compound & symmetry & case & functional & result \\
\hline
monoclinic Al₂Ir & C2/m & - & r2SCAN+SOC & average DOS within approximately ±0.2 eV of the Fermi level 0.343 states/eV per atom \\
stannite Cu2ZnSiS4 & I-42m & - & vdW-DF2 & single-crystal elastic constant C13 49.23 GPa; single-crystal elastic constant C33 87.92 GPa; single-crystal elastic constant C44 42.48 GPa; isotropic Poisson ratio (VRH) 0.286; longitudinal sound velocity v_l (polycrystalline) 5.357 km s⁻¹; transverse acoustic velocity v_T in polycrystalline form 2.932 km s⁻¹ \\
trigonal AsCuTe & P-3m1 & - & LDA & formation energy from the elements 0.06 eV per atom \\
C49-titanium disilicide & - & - & WC & average DOS within approximately ±0.2 eV of the Fermi level 0.267 states/eV per atom \\
trigonal As₄Ba₃Cd₂Hg₂ & P-3m1 & - & HSE06 & calculated energy band gap 0.00 eV \\
trigonal ordered GaP₀.₅As₀.₃₇₅Sb₀.₁₂₅ & P3m1 & lattice fixed to that of In₈P₄As₃Sb & r²SCAN & wavenumber of the lowest-lying optical phonon at the Brillouin zone centre (negative if imaginary) 30.48 cm^-1 \\
rhombohedral Bi₂Sc₃ & R-3m & - & r²SCAN & lattice parameter along the a axis 6.593 Å; unit-cell edge length c 21.64 Å; ρ_calc 6.761 g/cm³; average nearest-neighbor distance ⟨d_NN⟩ 2.972 Å \\
hexagonal Al₅CuTi₄ & P-6m2 & - & HSE06 & calculated energy band gap 0.00 eV \\